Computed values

[r2SCAN+rVV10] La4AlTe3 (space group P2/c, monoclinic): N(EF) including spin-orbit coupling = 0.40 per eV per atom
[r2SCAN] Nb6MoPt (space group Pm-3, cubic): N(EF) including spin-orbit coupling = 0.99 per eV per atom
[r2SCAN+rVV10] SnBi (space group Fmmm, orthorhombic): N(EF) including spin-orbit coupling = 0.49 per eV per atom
[r2SCAN] Ti6IrPt5 (space group C2/m): N(EF) including spin-orbit coupling = 0.60 per eV per atom, cohesive energy Ec including the spin-orbit interaction = 5.97 eV atom⁻¹
[r2SCAN+rVV10] Zr3TaSe8 (space group R-3m, rhombohedral): N(EF) including spin-orbit coupling = 0.34 per eV per atom
[r2SCAN] Hf2Zr3In (space group Pmc2_1, orthorhombic): N(EF) including spin-orbit coupling = 0.92 per eV per atom
[r2SCAN] LaY2Mg3Ir3 (space group Amm2): N(EF) including spin-orbit coupling = 0.53 per eV per atom, cohesive energy Ec including the spin-orbit interaction = 4.69 eV atom⁻¹
[r2SCAN] Ca2Cu3AgSb4 (space group P-4m2, tetragonal): N(EF) including spin-orbit coupling = 0.26 per eV per atom